| Formula | Symmetry | System | Theory | Result |
|---|---|---|---|---|
| Hf₂Zr₂CN₃ | P6̄m2 | - | r²SCAN | density of states N(E) averaged over approximately EF ± 0.4 eV 0.235 states/eV per atom |
| VWS₄ | P6̄m2 | neutral W vacancy (Vac_W), 24-atom cell | PBE+D3(BJ) | density of states N(E) averaged over approximately EF ± 0.4 eV 0.591 states/eV per atom; spin polarization ratio near the Fermi energy -6.23 %; total magnetization of the cell 2.885 Bohr magnetons; maximum local spin moment 0.661 Bohr magnetons |